First-principles data

Q: What does r2SCAN+U give for RbCr3O8 (space group C2/m) (remark: without LO-TO splitting)?
A: The ω_max(Γ) is 1031 cm-1.

Task: estimate the DFT (r2SCAN) result for post-perovskite MgGeO3 (space group Cmcm).
Answer: root-mean-square displacement of oxygen atoms along a at 298 K 0.067 Å, root-mean-square displacement of oxygen atoms along b at 298 K 0.065 Å and root-mean-square displacement of oxygen along the c axis at 298 K 0.068 Å

Q: What does hybrid DFT (HSE06) give for BaCa2F8 (space group C2/m, #12)?
A: The optical permittivity ε_opt is 2.38, the index of refraction is 1.54, the linear birefringence is 0.223, the sub-gap reflectivity R is 0.046 and the high-frequency polarizability α_∞ is 12.2 Å³ per formula unit.

Q: What does r2SCAN+SOC give for La2Cu2O2SeS (space group P4mm, #99)?
A: The intrinsic Seebeck coefficient at 900 K with DOS scattering is -860 μV/K.